Calculated properties

formula; system; theory; remark; result
M-phase (P21/c) HfO2 (100) film with 6 layers of metal ions and vacuum on both sides; under +1.5% biaxial strain, clean surfaces; r²SCAN on r²SCAN+rVV10 geometries; not checked against measurements; "surface energy γ (mean of both faces, relative to the equally strained crystal) 1.9 J/m^2; energy difference ΔE relative to the undeformed monoclinic (P21/c) bulk crystal 569.7 meV per cation; energy of the equally strained parent crystal relative to the unstrained bulk monoclinic (P21/c) phase 13.7 meV per cation; magnitude of the vacuum-level step across the film 0.00 eV"
a free-standing (110) film of 8 cation layers cut from polar orthorhombic (Pca21) Hf0.5Zr0.5O2; polar axis c, Hf and Zr in alternate planes, with 3 × (O replaced by 2 F) on each face per 37 Å² cell; r²SCAN+rVV10; "not checked against measurements; it may have no barrier to the lower form; only metastable"; "surface energy γ (mean of both faces, relative to the crystal and free HF and H2O at 0 K) -0.9 J/m^2; ΔE vs. bulk m-phase (P21/c) and free HF and H2O at 0 K -230.3 meV per cation; reaction energy ΔE_r of the pristine film with HF, releasing H2O, per O replaced by 2 F (negative if favourable) -2.222 eV; relative energy (vs. this slab's lowest-energy structure found) 11 meV per cation; magnitude of the vacuum-level step across the film 0.00 eV; ionisation energy change ΔIE from the bare film (bulk band-edge reference, two-face average) 3.67 eV"
M-phase (P21/c) ZrO2 (001) film with 6 layers of metal ions and vacuum on both sides; H2O adsorbed on both faces, 3 per 27 Å² on each; LDA on r²SCAN+rVV10 geometries; the same calculation in r2SCAN+rVV10 missed its lab check; "surface energy γ (mean of both faces, relative to the crystal and free H2O at 0 K) -1.1 J/m^2; adsorption energy per H2O relative to the bare film (negative if favorable) -1.621 eV"